formula & space group & system & experimental value & method & remark & γ$_{surf}$ [J/m²] \\
\hline
bronze-phase TiO$_{2}$(100) surface & - & film thickness 11.6 Å & TiO2 (rutile, P42/mnm): mean surface energy 2.2 J/m² (anhydrous surface) & MACE-MPA-0+D3(BJ) (machine-learned potential) & - & 1.5 \\
ZrSiO4 & I41/amd & (110) surface, 4.7 Å film & - & PBE & doubtful: it includes the strain energy of another functional's geometry & 1.1 \\
rocksalt InN(110) surface & Fm$\bar{3}$m & film thickness 16.5 Å & - & MACE-MPA-0 (machine-learned potential) & - & 1.4 \\
CoAgAs$_{2}$ (cobalt silver arsenide) & P$\bar{3}$m1 & (11$\bar{2}$0) surface, film thickness 3.8 Å & - & LDA & doubtful: it includes the strain energy of another functional's geometry & 0.8 \\
Fe$_{2}$Ni intermetallic & Cmme & (110) surface, film thickness 4.6 Å & - & PBEsol & doubtful: the cells may differ in a second way, such as a distortion that only some of them made, so their differences needn't come from the stated change & 2.8 \\
Fe$_{2}$CoNi intermetallic & Pmmm & (110) surface, film thickness 5.9 Å & - & SevenNet-0 (machine-learned potential) & - & 1.8 \\
GeSb2Te4 & R-3m & (10-11) surface, 7.3 Å film & - & PET-MAD-S 1.6 (machine-learned potential) & - & 0.2 \\
ordered Sn$_{0.5}$Si$_{0.5}$C(11$\bar{2}$0) surface & P3m1 & film thickness 6.7 Å & - & PET-OMAD-S (machine-learned potential) & - & 1.7 \\
WC-type TaC(11$\bar{2}$0) surface & - & film thickness 7.6 Å & TaC (phase not stated): mean surface energy 1.29 J/m² (1373 K) & PBE & doubtful: it includes the strain energy of another functional's geometry & 2.6 \\
IrSn$_{4}$ intermetallic & Ccce & (001) surface, film thickness 12.6 Å & - & r2SCAN+SOC & doubtful: it includes the strain energy of another functional's geometry & 1.0 \\
ordered In$_{0.4}$Ga$_{0.4}$Al$_{0.2}$P(11$\bar{2}$0) surface & R3m & film thickness 6.0 Å & - & SevenNet-l3i5 (machine-learned potential) & - & 0.7 \\
BiSbSeTe$_{2}$(010) surface & Cm & film thickness 6.4 Å & - & PBEsol & - & 0.5 \\
VNiSi (vanadium nickel silicide) & F$\bar{4}$3m & (110) surface, film thickness 3.9 Å & - & MACE-MPA-0 (machine-learned potential) & - & 1.8 \\
TaVH (tantalum vanadium hydride) & Cm & (010) surface, film thickness 8.0 Å & - & PET-OMat-S (machine-learned potential) & - & 2.3 \\
NiAs-type SnCu(10$\bar{1}$0) surface & - & film thickness 3.6 Å & - & PBEsol & - & 0.8 \\
Pt & Fm-3m & (111) surface, 6.8 Å film & Pt (Fm-3m): mean surface energy 2.28 J/m² (polycrystal) & PET-OMAD-S (machine-learned potential) & - & 1.6 \\